[PET-OMAD-S (machine-learned potential)] MgHgS2 [R3m, #160]: highest Γ-point phonon frequency of the simulation cell = 331.2 cm⁻¹
[PET-OMat-S (machine-learned potential)] AlSb: highest Γ-point phonon frequency of the simulation cell = 329.1 cm⁻¹
[MACE-MPA-0 (machine-learned potential)] GeC3 [P-4m2, #115]: highest Γ-point phonon frequency of the simulation cell = 886.3 cm⁻¹
[PBE] Al5GaAs6 [P31m]: highest Γ-point phonon frequency of the simulation cell = 345.8 cm⁻¹, GaAs–AlAs mixing energy (P63mc endmembers as reference) = 1.708 meV per atom